We ran MEAM (force field) on MnFe2Ni (I4/mmm) (remark: without LO-TO splitting) and found that its top zone-centre optical mode is 250 1/cm.

When Zn4SSeTe2 (R3m) is calculated with DFT-LDA, the conduction-band effective mass is 0.10 mₑ.